Task: estimate the TASK result for CsMnBiCl6 [P312] (remark: doubtful).
Answer: directionally averaged hole effective mass (harmonic mean) 5.927 m0

Task: estimate the r2SCAN+rVV10 result for tetragonal lanthanum cobaltite [P4/mbm] (remark: doubtful: the run may have ended in a false, metastable or unconverged electronic or spin state).
Answer: magnetization M 0.28 μB/atom
Experiment gives LaCoO3 (phase not stated) a saturation moment per atom of 0.14 μB (film, 10 K, epitaxially strained on LSAT(111)).